Simulation summary

the aqueous cleavage of the Ge-Ge bond of GeH-Ge at a corner of a ten-atom cage cut from germanium and capped with H, as on a (111) face (a cluster model of germanium) by HF, 3 further explicit waters, etchant at 1 mol/L, dissociative path
functional: ωB97M-V/SMD//B3LYP-D4
remark: this method missed its lab check
ΔE_elec of the reactant complex vs. separated reactants: -27.0 kJ mol⁻¹
electronic energy of the first transition state relative to the separated reactants (Ge-Ge breaks and H transfer): 144.5 kJ/mol
electronic energy of the intermediate relative to the separated reactants (with the bond broken and nothing in its place): 112.7 kJ/mol
ΔE_el(TS2, Ge–F formation) vs. separated reactants: 129.8 kJ mol⁻¹
electronic energy of the post-reaction complex with respect to the separated reactants: -0.4 kJ mol⁻¹

Si–Sb bond cleavage in SiF3–SbH2 (cluster model of Sb-doped Si) by aqueous HF2⁻, microsolvated by 3 extra waters, 1 mol/L etchant, associative route
functional: ωB97M-V/SMD//B3LYP-D4
remark: this method missed its lab check
ΔE_elec of the reactant complex vs. separated reactants: -32.2 kJ mol⁻¹
electronic energy of the first transition state (Si-F bond formation) relative to the separated reactants: -33.7 kJ mol⁻¹
ΔE_elec of the first intermediate (adduct) vs. separated reactants: -75.5 kJ mol⁻¹
relative electronic energy of TS2 (Si-F forming and H transfer) vs. separated reactants: -54.8 kJ mol⁻¹
ΔE_elec of INT2 (adduct) vs. separated reactants: -84.5 kJ mol⁻¹
ΔE_el of INT3 relative to the separated reactants, bond broken and new group on the center: -78.2 kJ mol⁻¹

H3O⁺-assisted hydrolysis of the Hf–N bond of Hf(OH)3-NH2 (a model cluster for the oxidized hafnium nitride surface) in water, hydrolysis reaction, 3 additional explicit waters, etchant concentration 1 mol/L
functional: ωB97M-V/SMD//B3LYP-D4
remark: this method missed its lab check; includes the metal's uptake of water; the metal may hold too few waters
ΔE_elec of the reactant complex vs. separated reactants: -220.6 kJ mol⁻¹
ΔE_elec(TS, Hf–N cleavage) vs. separated reactants: -179.3 kJ mol⁻¹
electronic energy of the post-reaction complex with respect to the separated reactants: -227.8 kJ mol⁻¹

oxidation of the Ge–Si bond in GeH2(OH)-SiH3 (a cluster model of SiGe) by aqueous H2O2 in the presence of F⁻, 3 more explicit waters, c(etchant) = 1 mol/L, etchant preassembled, oxidation in multiple steps
functional: ωB97M-V/SMD//B3LYP-D4
remark: this method missed its lab check
ΔE_elec of the reactant complex vs. separated reactants: -39.2 kJ mol⁻¹
E_elec rel. to isolated reactants (TS1, Si-O formation, 2 × H transfer): 28.2 kJ mol⁻¹
E(Int) − E(separated reactants), bond intact: 7.3 kJ mol⁻¹
electronic energy of the second transition state relative to the separated reactants (Ge-O forms, Ge-Si breaks and O-O breaks): 40.1 kJ/mol
electronic energy of the post-reaction complex with respect to the separated reactants: -493.9 kJ mol⁻¹

HO2⁻-driven Si-O bond cleavage in water of the low-k OSG cluster model Si(CH3)(OH)2-OSi(OH)3, with HO2⁻ keeping its O-O bond, microsolvated by 3 extra waters, 1 mol/L etchant, associative route
functional: ωB97M-V/SMD//B3LYP-D4
remark: this method missed its lab check
ΔE_elec of the reactant complex vs. separated reactants: -102.1 kJ mol⁻¹
electronic energy of the first transition state (Si-O bond formation) relative to the separated reactants: -58.1 kJ mol⁻¹
E_el(adduct intermediate) − E_el(separated reactants): -67.1 kJ mol⁻¹
ΔE(TS2, Si–O cleavage + H transfer) vs. separated reactants: -31.8 kJ mol⁻¹
electronic energy of the post-reaction complex with respect to the separated reactants: -64.7 kJ mol⁻¹

aqueous cleavage of the Si-O bond of Si(OH)F2-OH by HF2⁻ with NH4⁺, reactants plus 3 explicit H2O, preformed etchant complex conc. 1 M, associative mechanism
functional: ωB97M-V/SMD//B3LYP-D4
remark: this method missed its lab check
ΔE_elec of the reactant complex vs. separated reactants: -50.0 kJ mol⁻¹
E_elec rel. to isolated reactants (TS1, Si-F formation/H transfer): -37.0 kJ mol⁻¹
ΔE_elec of the first intermediate (adduct) vs. separated reactants: -70.8 kJ mol⁻¹
relative electronic energy of TS2 (H transfer, separated reactants as zero): -55.3 kJ mol⁻¹
ΔE_elec of INT2 (adduct) vs. separated reactants: -56.5 kJ mol⁻¹
electronic energy of the silicon–oxygen bond cleavage transition state (TS3) referenced to the infinitely separated reactants: -35.5 kJ mol⁻¹

aqueous oxidation of the Ge-Si bond of Ge(OH)2-Si on an edge of a ten-atom cage cut from silicon and capped with H, as on a (100) face, with Si elsewhere (a cluster model of SiGe) by peracetic acid, 3 extra explicit H2O, [etchant] = 1 M, multistep oxidation pathway
functional: ωB97M-V/SMD//B3LYP-D4
remark: this method missed its lab check
ΔE_elec of the reactant complex vs. separated reactants: -52.8 kJ mol⁻¹
electronic energy of the first transition state (Si-O bond formation) relative to the separated reactants: 36.0 kJ mol⁻¹
E(Int) − E(separated reactants), bond intact: 3.9 kJ mol⁻¹
electronic energy of the second transition state relative to the separated reactants (Ge-O forms, Ge-Si breaks and O-O breaks): 13.4 kJ/mol
electronic energy of the post-reaction complex with respect to the separated reactants: -493.8 kJ mol⁻¹

water-induced rupture of the Ge–Ge bond in the model germanium cluster Ge(GeH3)3-GeH3 with the aid of NH3 in aqueous medium, direct reaction in 1 M etchant without forming an adduct, 3 extra explicit solvent waters
functional: ωB97M-V/SMD//B3LYP-D4
remark: this method missed its lab check
ΔE_elec of the reactant complex vs. separated reactants: -33.9 kJ mol⁻¹
electronic energy of the first transition state relative to the separated reactants (Ge-O forms, Ge-Ge breaks and 2 H transfers): 75.4 kJ/mol
relative electronic energy of the bond-cleaved intermediate with a new group on the central atom (separated reactants as zero): 69.6 kJ mol⁻¹
relative electronic energy of TS2 (H transfer, separated reactants as zero): 107.9 kJ mol⁻¹
electronic energy of the post-reaction complex with respect to the separated reactants: 4.6 kJ mol⁻¹

H3PO4-induced Sc–O bond scission in Sc(OH)2(H2O)-OSi(OH)3 (a cluster representing scandium silicate) in water, 3 added explicit waters, c(etchant) = 1 mol/L, via initial addition of the new group to the metal
functional: ωB97M-V/SMD//B3LYP-D4
remark: this method missed its lab check; includes the metal's uptake of water; the metal may hold too few waters; forms with a further bridge, which can be much lower, were left out
ΔE_elec of the reactant complex vs. separated reactants: -179.5 kJ mol⁻¹
electronic energy of the first transition state (Sc-O bond formation) relative to the separated reactants: -160.8 kJ mol⁻¹
electronic energy of INT1 (scissile bond intact, new group other than water bound to the metal) relative to the isolated reactants: -208.3 kJ mol⁻¹
relative electronic energy of TS2 (H transfer, separated reactants as zero): -160.3 kJ mol⁻¹
electronic energy of IM2 (uncleaved, with a new non-water group attached to the metal) relative to the sum of the isolated reactant energies: -175.2 kJ mol⁻¹
electronic energy of the scandium–oxygen bond cleavage transition state (TS3) referenced to the infinitely separated reactants: -158.3 kJ mol⁻¹

the aqueous cleavage of the Si-O bond of SiF3-OAl(OH)3⁻ (a cluster model of a silicate of Al) by water, 3 further explicit waters, in pure water, associative path
functional: ωB97M-V/SMD//B3LYP-D4
remark: this method missed its lab check; includes the metal's uptake of water; the metal may hold too few waters; forms with a further bridge, which can be much lower, were left out
ΔE_elec of the reactant complex vs. separated reactants: -47.9 kJ mol⁻¹
electronic energy of the first transition state (Si-O bond formation) relative to the separated reactants: -36.0 kJ mol⁻¹
ΔE_elec of the first intermediate (adduct) vs. separated reactants: -49.0 kJ mol⁻¹
relative electronic energy of TS2 (H transfer, separated reactants as zero): -29.0 kJ mol⁻¹
ΔE_elec of INT2 (adduct) vs. separated reactants: -67.6 kJ mol⁻¹
relative electronic energy of TS3 (H transfer, separated reactants set to zero): -38.9 kJ mol⁻¹

Zr-N bond-breaking reaction in wet etching of an oxidized zirconium nitride surface (modeled as the cluster Zr(OH)3-NHZr(OH)3) by aqueous HF2⁻, 3 added explicit waters, c(etchant) = 1 mol/L, via initial addition of the new group to the metal
functional: ωB97M-V/SMD//B3LYP-D4
remark: this method missed its lab check; includes the metal's uptake of water; the metal may hold too few waters; forms with a further bridge, which can be much lower, were left out
ΔE_elec of the reactant complex vs. separated reactants: -214.7 kJ mol⁻¹
electronic energy of the first transition state (Zr-F bond formation) relative to the separated reactants: -200.4 kJ mol⁻¹
electronic energy of INT1 (scissile bond intact, new group other than water bound to the metal) relative to the isolated reactants: -271.1 kJ mol⁻¹
ΔE_el(TS2, Zr–F formation) vs. separated reactants: -238.7 kJ mol⁻¹
electronic energy of IM2 (uncleaved, with a new non-water group attached to the metal) relative to the sum of the isolated reactant energies: -295.5 kJ mol⁻¹
electronic energy of the zirconium–nitrogen bond cleavage transition state (TS3) referenced to the infinitely separated reactants: -229.3 kJ mol⁻¹

aqueous-phase scission of the silicon–oxygen bond in Si(OH)3-OSi(OH)3 (a molecular model for SiO2) by H3PO4, no further explicit solvent waters, etchant at 1 M, associative pathway
functional: ωB97M-V/SMD//B3LYP-D4
remark: this method missed its lab check
ΔE_elec of the reactant complex vs. separated reactants: -69.6 kJ mol⁻¹
E_elec rel. to isolated reactants (TS1, Si-O formation/H transfer): 17.4 kJ mol⁻¹
E_el(adduct intermediate) − E_el(separated reactants): 4.8 kJ mol⁻¹
electronic energy of the post-reaction complex with respect to the separated reactants: -42.5 kJ mol⁻¹

aqueous-phase oxidation by the ClO⁻ anion of the Si-Si bond in SiHF-Si on a silicon (100) surface modeled by an edge of a ten-atom silicon cage with H termination, 3 extra explicit H2O, [etchant] = 1 M, multistep oxidation pathway
functional: ωB97M-V/SMD//B3LYP-D4
remark: this method missed its lab check
ΔE_elec of the reactant complex vs. separated reactants: -43.1 kJ mol⁻¹
electronic energy of the first transition state (Si-O bond formation) relative to the separated reactants: -37.5 kJ mol⁻¹
E_el(adduct intermediate) − E_el(separated reactants): -83.3 kJ mol⁻¹
electronic energy of the second transition state relative to the separated reactants (Si-O forms, Si-Si breaks and O-Cl breaks): -50.0 kJ/mol
electronic energy of the post-reaction complex with respect to the separated reactants: -538.4 kJ mol⁻¹

aq. HO2⁻ oxidation of Ge(SiH3)(OH)F-SiH3 (Ge-Si bond, cluster model for SiGe), 3 extra explicit H2O, [etchant] = 1 M, multistep oxidation pathway
functional: ωB97M-V/SMD//B3LYP-D4
remark: this method missed its lab check
ΔE_elec of the reactant complex vs. separated reactants: -50.1 kJ mol⁻¹
electronic energy of the first intermediate relative to the separated reactants (with the bond whole): -83.7 kJ/mol
electronic energy of the second intermediate relative to the separated reactants (with the bond broken and nothing in its place): -96.5 kJ/mol
electronic energy of the third transition state relative to the separated reactants (Ge-O forms, O-O breaks and H transfer): -54.4 kJ/mol
electronic energy of the post-reaction complex with respect to the separated reactants: -555.1 kJ mol⁻¹

aqueous oxidation of the Si-P bond of SiH2(OH)-PH2 (a cluster model of phosphorus-doped silicon) by H2O2 with NH3, 3 more explicit waters, c(etchant) = 1 mol/L, etchant preassembled, oxidation in multiple steps
functional: ωB97M-V/SMD//B3LYP-D4
remark: this method missed its lab check
ΔE_elec of the reactant complex vs. separated reactants: -40.0 kJ mol⁻¹
electronic energy of the first transition state (Si-O bond formation) relative to the separated reactants: -14.7 kJ mol⁻¹
E_el(adduct intermediate) − E_el(separated reactants): -34.5 kJ mol⁻¹
relative electronic energy of TS2 (P-O forming, Si-P breaking, O-O breaking, H transfer) vs. separated reactants: -10.3 kJ mol⁻¹
electronic energy of the post-reaction complex with respect to the separated reactants: -440.1 kJ mol⁻¹

OH⁻-induced Ge-H bond rupture in the GeH2(GeH3)-H germanium cluster, with N(CH3)4⁺, in water, 3 more waters included explicitly, 1 mol dm⁻³ etchant with its components already associated, proceeds directly with no adduct
functional: ωB97M-V/SMD//B3LYP-D4
remark: this method missed its lab check
ΔE_elec of the reactant complex vs. separated reactants: -25.7 kJ mol⁻¹
relative electronic energy of the bond-cleaved intermediate with a new group on the central atom (separated reactants as zero): 54.9 kJ mol⁻¹
relative electronic energy of TS2 (H transfer, separated reactants as zero): 62.7 kJ mol⁻¹
electronic energy of the post-reaction complex with respect to the separated reactants: -13.5 kJ mol⁻¹

aqueous cleavage of the Ge-Ge bond of Ge(OH)2-Ge on an edge of a ten-atom cage cut from germanium and capped with H, as on a (100) face (a cluster model of germanium) by water, direct mechanism in pure water, no adduct, 3 extra explicit H2O
functional: ωB97M-V/SMD//B3LYP-D4
remark: this method missed its lab check
ΔE_elec of the reactant complex vs. separated reactants: -46.4 kJ mol⁻¹
relative electronic energy of the bond-cleaved intermediate with a new group on the central atom (separated reactants as zero): 73.0 kJ mol⁻¹
relative electronic energy of TS2 (H transfer, separated reactants as zero): 82.9 kJ mol⁻¹
electronic energy of the post-reaction complex with respect to the separated reactants: -20.8 kJ mol⁻¹

the aqueous cleavage of the Si-N bond of Si(OH)3-N(CH3)SiH3 (a cluster model of SiCN) by HF, 3 further explicit waters, etchant at 1 mol/L, associative path
functional: ωB97M-V/SMD//B3LYP-D4
remark: this method missed its lab check
ΔE_elec of the reactant complex vs. separated reactants: -43.3 kJ mol⁻¹
electronic energy of the first transition state (Si-F bond formation) relative to the separated reactants: -33.8 kJ mol⁻¹
E_el(adduct intermediate) − E_el(separated reactants): -95.5 kJ mol⁻¹
ΔE(TS2, Si–N cleavage) relative to separated reactants: -79.8 kJ mol⁻¹
electronic energy of the post-reaction complex with respect to the separated reactants: -102.6 kJ mol⁻¹

Mo-O bond breaking by OH⁻(aq) in MoO3 modeled as a MoO2(OH)-OMoO2OH cluster, hydrolysis reaction, 4 additional explicit waters, etchant concentration 1 mol/L
functional: ωB97M-V/SMD//B3LYP-D4
remark: this method missed its lab check; includes the metal's uptake of water; the metal may hold too few waters; forms with a further bridge, which can be much lower, were left out
ΔE_elec of the reactant complex vs. separated reactants: -187.2 kJ mol⁻¹
ΔE_elec(TS, Mo–O cleavage) vs. separated reactants: -142.2 kJ mol⁻¹
electronic energy of the post-reaction complex with respect to the separated reactants: -156.6 kJ mol⁻¹

Si-Si bond cleavage in Si(SiH3)F2-SiH3 (a cluster model of silicon) by F⁻ in aqueous solution, microsolvated by 6 extra waters, 1 mol/L etchant, associative route
functional: ωB97M-V/SMD//B3LYP-D4
remark: this method missed its lab check
ΔE_elec of the reactant complex vs. separated reactants: -45.2 kJ mol⁻¹
electronic energy of the first transition state relative to the separated reactants (Si-F forms and Si-O forms): -17.5 kJ/mol
ΔE_elec of the first intermediate (adduct) vs. separated reactants: -58.8 kJ mol⁻¹
electronic energy change from the separated reactants to the second transition state, in which the Si–Si bond is cleaved: -19.1 kJ mol⁻¹
INT2 electronic energy relative to infinitely separated reactants (bond broken, new substituent on the central atom): -32.3 kJ mol⁻¹
relative electronic energy of TS3 (H transfer, separated reactants set to zero): -21.3 kJ mol⁻¹

In-O bond breaking by H2PO4⁻(aq) in In2O3 modeled as an In(OH)2(H2O)-OIn(OH)2(H2O) cluster, 3 added explicit waters, c(etchant) = 1 mol/L, via initial addition of the new group to the metal
functional: ωB97M-V/SMD//B3LYP-D4
remark: this method missed its lab check; includes the metal's uptake of water; the metal may hold too few waters; forms with a further bridge, which can be much lower, were left out
ΔE_elec of the reactant complex vs. separated reactants: -140.6 kJ mol⁻¹
E_elec rel. to isolated reactants (TS1, In-O formation/H transfer): -123.9 kJ mol⁻¹
electronic energy of the intermediate (bond intact, new non-water ligand on the metal) relative to separated reactants: -170.3 kJ mol⁻¹
ΔE(TS2, In–O cleavage) relative to separated reactants: -133.6 kJ mol⁻¹
electronic energy of the post-reaction complex with respect to the separated reactants: -141.8 kJ mol⁻¹

reaction of SiH(SiH3)F-SiH3 with H2O2/NH3 in water (Si-Si bond oxidation, silicon cluster model), 3 more explicit waters, c(etchant) = 1 mol/L, etchant preassembled, oxidation in multiple steps
functional: ωB97M-V/SMD//B3LYP-D4
remark: this method missed its lab check
ΔE_elec of the reactant complex vs. separated reactants: -34.6 kJ mol⁻¹
E_el(adduct intermediate) − E_el(separated reactants): -66.6 kJ mol⁻¹
electronic energy of the second transition state relative to the separated reactants (Si-O forms, Si-Si breaks, O-O breaks and 2 H transfers): -23.5 kJ/mol
electronic energy of the post-reaction complex with respect to the separated reactants: -597.5 kJ mol⁻¹

the aqueous cleavage of the Si-O bond of Si(CH2Cl)(CH3)2-OSiH3 (a cluster model of a silylated oxide or low-k film) by HF, 3 further explicit waters, etchant at 1 mol/L, associative path
functional: ωB97M-V/SMD//B3LYP-D4
remark: this method missed its lab check
ΔE_elec of the reactant complex vs. separated reactants: -21.1 kJ mol⁻¹
E_elec rel. to isolated reactants (TS1, Si-F formation, 2 × H transfer): 39.0 kJ mol⁻¹
E_el(adduct intermediate) − E_el(separated reactants): 34.0 kJ mol⁻¹
E_el(TS2, Si–O breaking and 2 H transfers) − E_el(separated reactants): 37.5 kJ mol⁻¹
electronic energy of the post-reaction complex with respect to the separated reactants: -31.1 kJ mol⁻¹

oxidation of the Si–Si bond in the silicon cluster model Si(OH)3–SiH2F by aqueous peracetic acid, 3 extra explicit H2O, [etchant] = 1 M, multistep oxidation pathway
functional: ωB97M-V/SMD//B3LYP-D4
remark: this method missed its lab check
ΔE_elec of the reactant complex vs. separated reactants: -47.2 kJ mol⁻¹
E_elec rel. to isolated reactants (TS1, Si-O formation/H transfer): -31.1 kJ mol⁻¹
E(Int) − E(separated reactants), bond intact: -35.7 kJ mol⁻¹
electronic energy of the second transition state relative to the separated reactants (Si-O forms, Si-Si breaks and O-O breaks): -11.2 kJ/mol
electronic energy of the post-reaction complex with respect to the separated reactants: -645.4 kJ mol⁻¹